DFT results

HSE06 hybrid DFT predicts that oxygen replacing nitrogen in LaRh$_2$B$_2$N (I4/mmm) (1-in-5 replacement) has a substitution energy of -1.62 eV. N12 predicts that zinc replacing palladium in CoPdNi$_2$ (P$\bar{6}$m2) (1-in-9 replacement) (remark: doubtful: it includes the strain energy of another functional's geometry) has a substitution energy of -1.13 eV.